Ti vacancy migration in TiC (No. 225) (self-diffusion, chemical potentials bounded by the elemental phases or spontaneous vacancy formation, competing compounds not considered) was studied in RPBE on r²SCAN geometries (remark: the same calculation in r2SCAN missed its lab check; a lower path may be missing; diffusion in real samples may be far faster), where its Ti-rich activation energy for diffusion via equilibrium vacancies equals 8.61 eV and its C-rich activation energy for diffusion via equilibrium vacancies equals 8.11 eV.

The Ge–N complex (Ge_Si–N_O) in low quartz (SiO₂) (ground-state structure at each charge state q) was studied in DFT-r2SCAN (remark: the supercell may bias an open shell's anisotropy; not checked against measurements), where its P_min (q = +1, EF at VBM), lowest principal value of the elastic dipole tensor Pij (P > 0 for expansion) equals -0.8 eV, its second-largest principal value of the elastic dipole tensor Pij at q = +1 with the Fermi level at the valence band edge (positive sign for expansion) equals 1.7 eV and its highest elastic dipole principal value for the defect with charge +1, Fermi level at the top of the valence band (expansion positive) equals 2.5 eV.

the loss of one N(CH₃)₂ ligand from Al(N(CH₃)₂)3Cl* to form Al(N(CH₃)₂)2Cl* + N(CH₃)₂* on the Al-terminated Ni₂Al₃(101̄1) facet was studied in rev-vdW-DF2 (remark: this method missed its lab check), where its activation barrier relative to the adsorbed reactant equals 0.57 eV.

Within PBEsol ΔSCF on r²SCAN+rVV10 geometries, an S atom (in F4S, which has no bond to the surface; bonded to 4 F) of reacted SF6 (split into F4S (with no bond to the surface) and 2 × F (on Si)) on silicon (100) surface (2×1) whose dimers each carry one hydrogen atom and one NH₂ group, with all the groups on the same side of the row (0.85 nm⁻² coverage) (remark: its lab check passed, but had no case like this; other products may be lower; less sure, as electrons probably drifted into a level that the hole pulls down; a charge-transfer final state, so the main line may lie higher) is found to have a BE(S 2p3/2) relative to E_vac of the surface prior to adsorption (single-line experimental calibration) of 173.88 eV.

Within DFT-HSE06, the Mn–Li complex (Mn_Ga–Liᵢ) in wurtzite GaN (ground-state structure at each charge state q) (remark: the pair may not be bound; not checked against measurements) is found to have a defect level E(+2/+1) − Ev, hydrostatic strain with ΔV/V₀ = -1.5% of 0.508 eV, a defect level E(+2/+1) − Ev, hydrostatic strain with ΔV/V₀ = +1.5% of 0.479 eV, an ε(+2/+1) − E_VBM at -2% biaxial (001) strain of 0.392 eV, an ε(+2/+1) − E_VBM at +2% biaxial (001) strain of 0.399 eV, an ε(+2/+1) − E_VBM for the lowest-energy orientation under [100] uniaxial stress at -1% strain of 0.435 eV and an ε(+2/+1) − E_VBM for the lowest-energy orientation under [100] uniaxial stress at +1% strain of 0.452 eV.

The C–Si complex (C_B–Si_B) in cubic BN (ground-state structure at each charge state q) was studied in DD-r²SCAN (remark: not checked against measurements), where its algebraically smallest eigenvalue of Pij, the elastic dipole tensor, in the 0 charge state (positive if the crystal expands) equals 7.3 eV, its second-largest principal component of the elastic dipole tensor for charge state 0 (positive if the defect expands the lattice) equals 16.4 eV and its largest principal value of the elastic dipole tensor in charge state 0 (positive for lattice expansion) equals 38.2 eV.

diffusion of the pair of substitutional Cl and a vacancy on N sites along the (11-22) twin boundary in WC-type TaN was studied in DFT-PBEsol (remark: not checked against measurements), where its migration barrier along [11̄00] equals 3.35 eV and its migration barrier along [112̄3̄] equals 3.11 eV.

Ar at an interstitial site (Arᵢ) in WC (No. 187) (another low-energy configuration, substitutional Ar on the C sublattice with the ejected C left off-lattice, Ar with 6 W and 3 C neighbors and 0.43 Å from the closest C site of the perfect crystal) was studied in DFT-r2SCAN (remark: rough, from a coarse k-mesh), where its trace of the relaxation volume tensor equals 15.2 Å^3.

A Ga atom (bonded to 4 O; 3.28 Å from the defect) at interstitial H (charge +1; as a hydroxyl; nearest metals Ga at 2.5 Å, In at 2.6 Å, Zn at 2.7 Å, In at 2.8 Å and Ga at 2.8 Å) in amorphous indium gallium zinc oxide with an atomic ratio of In:Ga:Zn = 2:3:1 was studied in DFT-r2SCAN (remark: such values missed their lab check; a learned potential made the glass), where its ⁷¹Ga quadrupolar coupling constant C_Q equals -15.6 MHz and its EFG asymmetry parameter η equals 0.82.

Mnᵢ diffusion in C-type Sc₂O₃ (path: the lowest for long-range travel, charge +3) was studied in DFT-r2SCAN (remark: not checked against measurements), where its activation energy for migration equals 0.94 eV.

Within HISS, a regular Si-Si bond with added H and NH2 near the interface of nitrided SiO2 on Si(001) (d_int = 1.2 Å (in Si, from interface #1)) (remark: one site in one model; a metastable level in HSE06; a lower structure may be missing; the same calculation in HSE06 missed its lab check) is found to have an ε(+2/+1) − E_VBM, Si of 0.36 eV.

Within TASK, an O-vacancy–2H complex near the interface of an orthorhombic HfO₂(100) layer on amorphous SiO₂ (located 0.7 Å inside the orthorhombic HfO₂ layer from interface 1) (remark: one site in one model; a metastable level in HSE06; the same calculation in HSE06 missed its lab check) is found to have a CTL (+2/+1) relative to the o-HfO₂ VBM of 4.47 eV and a CTL (+1/0) relative to the o-HfO₂ VBM of 3.34 eV.

Within HSE06 on r²SCAN geometries, an O atom (bonded to 2 In and 2 Zn; 2.96 Å from the defect) at an O vacancy (charge 0; the missing O was bonded to 1 In and 2 Ga; nearest metals Ga at 1.6 Å, Ga at 1.8 Å, In at 2.5 Å, Ga at 3.0 Å and Zn at 3.2 Å) in amorphous In-Ga-Zn oxide (In:Ga:Zn = 1:3:2) (remark: such values missed their lab check; a learned potential made the glass) is found to have a ¹⁷O quadrupolar coupling constant C_Q of -2.51 MHz.

Ga substituting for As near the interface of Al₂O₃ with As-terminated GaAs(001) (9.4 Å into the GaAs from interface 2, the lower As-terminated (001) face of GaAs against Al2O3, at a site bonded to 4 Ga) was studied in DFT-HSE06 (remark: one site in one model), where its net spin moment, q = -2 equals 0.00 μB, its shortest bond length of the Ga atom, to Ga, charge state -2 equals 2.374 Å and its intrinsic atomic orbital (IAO) partial charge of Ga in charge state -2 equals -0.39 e.

An O atom (neighbours Ga at 1.83 Å (which has 4 O), Ga at 1.86 Å (4 O), In at 2.14 Å (6 O)) in amorphous indium gallium zinc oxide with an atomic ratio of In:Ga:Zn = 1:2:1 (pristine, quenched model 6, 1 eV broadening, energies calibrated against the measured ZnO peak) was studied in LAK with a full core hole on r²SCAN geometries (remark: such values missed their lab check; a learned potential made the glass), where its O K-edge XANES onset energy at σ = 0.25 Mb equals 532.32 eV, its O K-edge XAS centroid (528–548 eV) equals 538.78 eV, its O K-edge XAS peak position (1st of 2 peaks) equals 535.9 eV and its E_peak (O K-edge XAS, 2nd of 2 peaks) equals 538.3 eV.

Mg on Ga's site next to Se on As's site in zinc-blende GaAs (F-43m) (charge 0, atom: Mg with 3 As at 2.53 Å and 1 Se at 2.59 Å, part of the defect) was studied in DFT-r2SCAN, where its ground-state Bader charge of Mg equals 1.54 e.